Crystal & System & Theory & Remark & Areal density of contacts from the film's Hf to the electrode's Ir [per nm²] & Shortest length of contacts from the film's Hf to the electrode's Ir [Å] & Mean length of contacts from the film's Hf to the electrode's Ir [Å] \\
\hline
ferroelectric orthorhombic (Pca2_1) Hf$_{0.5}$Zr$_{0.5}$O$_{2}$(111) sandwiched between short-circuited Ir(111) electrodes & 4 cation planes thick, ordered alloy, fcc Ir strained to fit the film, abrupt single-domain model, polarization counted from cubic fluorite, at the interface that the polarization points toward & r2SCAN+rVV10 & not checked against measurements & 13.3 & 2.94 & 3.28 \\